First-principles data

V_N defect in the interface region of Si3N4 on GaN(1-100) (within a-Si3N4, 5.2 Å beyond interface 2, first shell of 3 Si) was studied in HSE06 hybrid DFT (remark: one site in one model; one charge is only metastable; this method missed its lab check; includes rebonding), where its vertical level above valence band of GaN (charge 0 to +1) equals 1.90 eV, its relaxation energy after the vertical transition (charge 0 to +1) equals 2.02 eV and its mass-weighted displacement ΔQ between the charge states (+1/0) equals 14.4 amu^½ Å.